DFT results

1. MgVAs2O7 (space group P21/c): r2SCAN+U hole mass (at 12° from a) 8.6 m_e, hole mass (at 12° from the normal to the ab plane) 26 m_e, hole mass (along b) 27 m_e
2. C10H10Br4Cl2N2O2U (space group #2): r2SCAN+rVV10 shifted to the HSE06 gap refractive index at 589 nm (at 27° from a) 1.68, refractive index at 589 nm (at 44° from b) 1.85, refractive index at 589 nm (at 47° from b) 1.96
3. C3H7NO5 (space group #14): r2SCAN+rVV10 electrons per atom (filled shells, C 2p) 2.0, band centre from the valence band top (filled shells, C 2p) -5.44 eV, electrons per atom (filled shells, H 1s) 0.5, band centre from the valence band top (filled shells, H 1s) -6.65 eV, electrons per atom (filled shells, O 2p) 4.7, band centre from the valence band top (filled shells, O 2p) -3.02 eV
4. Cr1 O8 S2 Sn1 (space group #12): r2SCAN+U Curie Weiss temperature -10 K